Calculated properties

crystal  space group  functional  γ [mJ/(mol K²)]
AgRaO2  P4/mmm  PBEsol with the coupling to phonons  2.50